VBeSi in P63/mmc | r²SCAN | heat of formation -0.28 eV per atom
Ru5Ta3 in Pbam, No. 55 | r²SCAN | heat of formation -0.40 eV per atom
Ba2WO5 in I4cm | r²SCAN | heat of formation -2.86 eV per atom
TaZr2InO8 in P-1, No. 2 | r²SCAN | heat of formation -3.13 eV per atom